Simulation summary

- conversion of surface-bound cyclo[C(CH3)(SiI)CHCHCHCH] to surface-bound cyclo[C(CH3)(Si)CHCHCHCH] and one iodine adatom on the scandium/silicon-terminated (010) face of ScSi (cell edges c < a < b): rev-vdW-DF2 d(Si–I) at the transition state for the bond being cleaved 3.06 Å, modulus of the imaginary harmonic frequency of the transition structure on a rigid slab 26 cm⁻¹, net Bader charge of the adsorbate at the transition state -1.84 e, zero-point vibrational energy correction to the forward reaction barrier -0.01 eV